{"compound": "diamond cubic Si", "space_group": "Fd-3m", "system": "Fe on Si's site, charge 0, spin 2, about Cs symmetry, nucleus: Si with 4 Si at 2.34 to 2.36 Å, 3.92 Å from the atom with the most spin, mean of 3 alike", "method": "DD-PBE0 on HSE06 geometries", "remark": "the isotropic part lacks core polarization", "²⁹Si Fermi contact term [MHz]": -4.96, "anisotropic HF interaction constant b for ²⁹Si (defined by A∥ = a + 2b) [MHz]": -1.05}